First-principles data

Q: What does r2SCAN give for Sc2Ir6C (Fm-3m)?
A: The avg. Bader charge (Sc) is 1.67 e, the avg. Bader charge (Ir) is -0.43 e and the avg. Bader charge (C) is -0.74 e.

Task: estimate the r2SCAN result for Cr2RhB2 (Immm).
Answer: avg. Bader charge (Cr) 0.91 e, avg. Bader charge (Rh) -0.71 e and avg. Bader charge (B) -0.56 e